Calculated properties

At the transition-state theory on rev-vdW-DF2//r2SCAN+rVV10 level, tris(dimethylamino)silane adsorbed on a full inhibitor layer of aniline (bound by aniline → C6H6N* + ½ H2; 5.4 per nm²) on bare copper(111) (1.48 nm² supercell, gas pressure 10 Pa) (remark: not checked against measurements; with estimated vibrations) shows a log₁₀ of the equilibrium fractional surface coverage of the undissociated molecule at 250 °C, reactions excluded of -11.6.
According to transition-state theory on optB88-vdW//r2SCAN+rVV10, MoCl5 adsorbed on a full inhibitor layer of benzoic acid (bound by PhCOOH → C7H5O2* + ½ H2; 2.0 per nm²), less one molecule per cell, on bare molybdenum(110) (1.54 nm² supercell, gas pressure 10 Pa) (remark: not checked against measurements; the adsorbed precursor has a lower state, perhaps behind a barrier; with estimated vibrations) has a log₁₀ of the equilibrium fractional surface coverage of the undissociated molecule at 400 °C, reactions excluded of 0.0.
According to transition-state theory on optB88-vdW//r2SCAN+rVV10, hydridodimethylaluminium adsorbed on a full inhibitor layer of butanethiol (bound by BuSH → C4H9S* + ½ H2; 5.6 per nm²) on bare TiN(100) surface (1.78 nm² supercell, gas pressure 10 Pa) (remark: not checked against measurements; its electronic state is in doubt; the reference layer relaxed to a lower form; with estimated vibrations) has a log₁₀ of the equilibrium fractional surface coverage of the undissociated molecule at 250 °C, reactions excluded of -8.2.
At the transition-state theory on optB88-vdW//r2SCAN+rVV10 level, tris(tert-butoxy)(hydroxy)silane adsorbed on a full inhibitor layer of butanethiol (bound by BuSH → C4H9S* + ½ H2; 5.7 per nm²), less one molecule per cell, on bare Ru(0001) (1.57 nm² cell, gas at 10 Pa) (remark: not checked against measurements; with estimated vibrations) shows a log₁₀ of the equilibrium fractional surface coverage of the undissociated molecule at 250 °C, reactions excluded of -6.6.
According to transition-state theory on rev-vdW-DF2//r2SCAN+rVV10, MoO2Cl2 adsorbed on a full inhibitor layer of (dimethylamino)trimethylsilane (bound by SiMe3(NMe2) → SiC5H14N* + H*; 2.7 per nm²) on bare CoSi2(111), ending in a Si-Co-Si trilayer (1.10 nm² cell, gas at 10 Pa) (remark: not checked against measurements; it binds more strongly between the inhibitors; rates may be too high at low temperature; with estimated vibrations) has a log₁₀ of the equilibrium fractional surface coverage of the undissociated molecule at 400 °C, reactions excluded of -9.8.
According to transition-state theory on optB88-vdW//r2SCAN+rVV10, H2 adsorbed on a full inhibitor layer of bis(dimethylamino)dimethylsilane (bound by SiMe2(NMe2)2 + H* → SiC4H12N* + C2H7N; 1.9 per nm²) on disordered RuO2 adlayer on Ru(0001) with surface OH coverage of 3.8 per nm² (model of native RuOx on Ru) (1.57 nm² supercell, gas pressure 10 Pa) (remark: r2SCAN+rVV10 missed its lab check on layers' densities and losses; its electronic state is in doubt; one patch of a glass that a learned potential made; the reference surface relaxed to a lower form) has a log₁₀ of the equilibrium fractional surface coverage of the undissociated molecule at 250 °C, reactions excluded of -7.9.
At the transition-state theory on HSE06-D3(BJ)//r2SCAN+rVV10 level, H2 adsorbed on AlN(0001), with NH2 on three in four of the top Al atoms and NH3 on the rest, carrying the product of Mo(PhEt)2 → Mo(PhEt)* + PhEt (1.00 nm² supercell, gas pressure 10 Pa) (remark: not checked against measurements; its electronic state is in doubt; the polar slab has an unscreened field; the precursor's own reaction is doubtful) shows a log₁₀ of the equilibrium fractional surface coverage of the undissociated molecule at 250 °C, reactions excluded of -6.8.
According to transition-state theory on optB88-vdW//r2SCAN+rVV10, bis(ethylcyclopentadienyl)ruthenium adsorbed on a full inhibitor layer of butanethiol (bound by BuSH → C4H9S* + ½ H2; 6.1 per nm²), less one molecule per cell, on bare tungsten(110) (1.48 nm² supercell, gas pressure 10 Pa) (remark: not checked against measurements; the reference layer relaxed to a lower form; with estimated vibrations) has a log₁₀ of the equilibrium fractional surface coverage of the undissociated molecule at 250 °C, reactions excluded of -7.6.
According to transition-state theory on rev-vdW-DF2//r2SCAN+rVV10, Si3H8 adsorbed on Ge(100)-p(2×2) (bare surface, buckled dimers) (1.28 nm² supercell, gas pressure 10 Pa) (remark: this method missed its lab check on desorption) has a log₁₀ of the equilibrium fractional surface coverage of the undissociated molecule at 250 °C, reactions excluded of -8.9.
At the transition-state theory on HSE06-D3(BJ)//r2SCAN+rVV10 level, tricarbonyl(trimethylenemethane)ruthenium adsorbed on monoclinic HfO2(-111) hydroxylated to 2.3 OH/nm² at terminal sites and 2.3 OH/nm² at bridging sites (1.31 nm² supercell, gas pressure 10 Pa) (remark: not checked against measurements) shows a log₁₀ of the equilibrium fractional surface coverage of the undissociated molecule at 250 °C, reactions excluded of -5.7.
According to transition-state theory on r2SCAN+rVV10, MoO2Cl2 adsorbed on rutile SnO2(110) with 4.7 nm⁻² terminal OH and 4.7 nm⁻² bridging OH (1.29 nm² supercell, gas pressure 10 Pa) (remark: not checked against measurements; sensitive to the slab's thickness) has a log₁₀ of the equilibrium fractional surface coverage of the undissociated molecule at 250 °C, reactions excluded of -4.4.
At the transition-state theory on rev-vdW-DF2//r2SCAN+rVV10 level, tricarbonyl(trimethylenemethane)ruthenium adsorbed on 2×1-reconstructed Si(100) with both atoms of each dimer terminated by one Cl apiece (1.18 nm² supercell, gas pressure 10 Pa) (remark: not checked against measurements) shows a log₁₀ of the equilibrium fractional surface coverage of the undissociated molecule at 250 °C, reactions excluded of -10.6.
According to transition-state theory on rev-vdW-DF2//r2SCAN+rVV10, tricarbonyl(2,3-dimethylbutadiene)ruthenium adsorbed on bare NiAl(110) (0.92 nm² cell, gas at 10 Pa) (remark: not checked against measurements; the adsorbed molecule has a nearly broken bond) has a log₁₀ of the equilibrium fractional surface coverage of the undissociated molecule at 250 °C, reactions excluded of -4.6.
According to transition-state theory on optB88-vdW//r2SCAN+rVV10, Co(CO)3(NO) adsorbed on amorphous SiO2 with 4.1 OH per nm² (1.45 nm² cell, gas at 10 Pa) (remark: not checked against measurements; one patch of a glass that a learned potential made; the slab has a lower form) has a log₁₀ of the equilibrium fractional surface coverage of the undissociated molecule at 250 °C, reactions excluded of -6.1.
According to transition-state theory on r2SCAN+rVV10, H2O adsorbed on a full inhibitor layer of trimethoxy(propyl)silane (bound by Si(nPr)(OMe)3 + H* → SiC5H13O2* + CH4O; 2.0 per nm²) on amorphous WO3 with 4.1 OH per nm² (a model of tungsten's native oxide) (1.46 nm² cell, gas at 10 Pa) (remark: this method missed its lab check on layers' densities and losses; one patch of a glass that a learned potential made) has a log₁₀ of the equilibrium fractional surface coverage of the undissociated molecule at 250 °C, reactions excluded of -7.6.
According to transition-state theory on optB88-vdW//r2SCAN+rVV10, tricarbonyl(trimethylenemethane)ruthenium adsorbed on a full inhibitor layer of (dimethylamino)trimethylsilane (bound by SiMe3(NMe2) → SiC5H14N* + ½ H2; 1.9 per nm²), less one molecule per cell, on bare Ir(111) (1.59 nm² cell, gas at 10 Pa) (remark: not checked against measurements; with estimated vibrations) has a log₁₀ of the equilibrium fractional surface coverage of the undissociated molecule at 250 °C, reactions excluded of -4.2.
At the transition-state theory on HSE06-D3(BJ)//r2SCAN+rVV10 level, dicarbonyl(methylcyclopentadienyl)(nitrosyl)molybdenum adsorbed on amorphous MoO3 with 4.1 OH/nm² (model of the native oxide on Mo) (1.46 nm² supercell, gas pressure 10 Pa) (remark: not checked against measurements; one patch of a glass that a learned potential made) shows a log₁₀ of the equilibrium fractional surface coverage of the undissociated molecule at 250 °C, reactions excluded of -5.1.
At the transition-state theory on r2SCAN+rVV10 level, H2 adsorbed on amorphous Si3N4 with 4.3 NH2 and 4.3 NH per nm², carrying the product of N-H* + CoCp2 → N-Co(C5H5)* + CpH (1.16 nm² supercell, gas pressure 10 Pa) (remark: not checked against measurements; a bond of the adsorbed molecule is much longer than in the gas; includes a rearrangement of the surface; one patch of a glass that a learned potential made; the precursor's own reaction is doubtful; the reference surface relaxed to a lower form; the slab has a lower form) shows a log₁₀ of the equilibrium fractional surface coverage of the undissociated molecule at 250 °C, reactions excluded of -7.8.
At the transition-state theory on r2SCAN+rVV10 level, tetrakis(dimethylamido)hafnium adsorbed on a full inhibitor layer of (dimethylamino)trimethylsilane (bound by SiMe3(NMe2) + H* → SiC3H9* + C2H7N; 2.8 per nm²), less one molecule per cell, on OH-terminated wz-CoO(0001), 5.7 bridge-bonded OH per nm², a model for cobalt's native oxide (1.40 nm² supercell, gas pressure 10 Pa) (remark: not checked against measurements; with estimated vibrations) shows a log₁₀ of the equilibrium fractional surface coverage of the undissociated molecule at 250 °C, reactions excluded of -13.0.
According to transition-state theory on ωB97M-V//r2SCAN+rVV10, bis(ethylcyclopentadienyl)ruthenium adsorbed on a full inhibitor layer of (dimethylamino)trimethylsilane (bound by SiMe3(NMe2) + H* → SiC3H9* + C2H7N; 2.5 per nm²), less one molecule per cell, on a-Si2N2O (NH2: 1.7 nm⁻², OH: 3.4 nm⁻², NH: 3.4 nm⁻²) (1.18 nm² supercell, gas pressure 10 Pa) (remark: not checked against measurements; one patch of a glass that a learned potential made; the slab has a lower form; with estimated vibrations) has a log₁₀ of the equilibrium fractional surface coverage of the undissociated molecule at 250 °C, reactions excluded of -6.4.
At the transition-state theory on rev-vdW-DF2//r2SCAN+rVV10 level, MoO2Cl2 adsorbed on a full inhibitor layer of butylphosphonic acid (bound by BuPO3H2 → PC4H10O3* + ½ H2; 5.4 per nm²) on bare cobalt(0001) (1.47 nm² supercell, gas pressure 10 Pa) (remark: not checked against measurements; with estimated vibrations) shows a log₁₀ of the equilibrium fractional surface coverage of the undissociated molecule at 400 °C, reactions excluded of -10.6.
According to transition-state theory on ωB97M-V//r2SCAN+rVV10, H2 adsorbed on hydroxylated monoclinic ZrO2(-111), with 4.5 bridging OH per nm², carrying the product of O-H* + Mo(NMe2)4 → O-Mo(NMe2)3* + HNMe2 (1.33 nm² supercell, gas pressure 10 Pa) (remark: not checked against measurements; a bond of the adsorbed molecule is much longer than in the gas; includes a rearrangement of the surface; the precursor's own reaction is doubtful) has a log₁₀ of the equilibrium fractional surface coverage of the undissociated molecule at 250 °C, reactions excluded of -11.7.
According to transition-state theory on r2SCAN+rVV10, H2 adsorbed on a full inhibitor layer of acetylacetone (enol) (bound by Hacac → C5H7O2* + H*; 2.6 per nm²) on clean (001) surface of C54-TiSi2 (1.57 nm² supercell, gas pressure 10 Pa) (remark: this method missed its lab check on layers' densities and losses; the slab has a lower form) has a log₁₀ of the equilibrium fractional surface coverage of the undissociated molecule at 250 °C, reactions excluded of -7.0.
According to transition-state theory on r2SCAN+rVV10, HfCl4 adsorbed on a full inhibitor layer of aniline (bound by aniline → aniline*; 1.8 per nm²) on bare platinum(111) (1.67 nm² supercell, gas pressure 10 Pa) (remark: not checked against measurements; it binds more strongly between the inhibitors; rates may be too high at low temperature; with estimated vibrations) has a log₁₀ of the equilibrium fractional surface coverage of the undissociated molecule at 250 °C, reactions excluded of -1.1.